At the PBEsol level, Cu incorporated on the Ni sublattice (Cu_Ni) (site 5 of 5) in trigonal Fe3Co2Ni5 [P3m1] (5% Cu) shows a density of electronic states g(E) within roughly 0.4 eV on either side of the Fermi level of 1.297 states/eV per atom, a spin polarisation near the Fermi level of -33.92 %, a cell spin magnetic moment of 52.6 μ_B and a largest local spin magnetic moment μ_spin of 2.382 μ_B.
According to MVS, tetragonal Ni8Sb [I4/mmm] has a density of electronic states g(E) within roughly 0.4 eV on either side of the Fermi level of 1.216 states/eV per atom, a spin polarisation near the Fermi level of -70.86 % and a largest local spin magnetic moment μ_spin of 0.607 μ_B.
At the r2SCAN+SOC level, Si substituting for Al in Ag7Al [Fm-3m] (1 in 4) shows a density of electronic states g(E) within roughly 0.4 eV on either side of the Fermi level of 0.232 states/eV per atom.
At the r2SCAN+SOC level, tetragonal Sr2Mg3GaSn4 [P-4m2] shows a density of electronic states g(E) within roughly 0.4 eV on either side of the Fermi level of 0.246 states/eV per atom.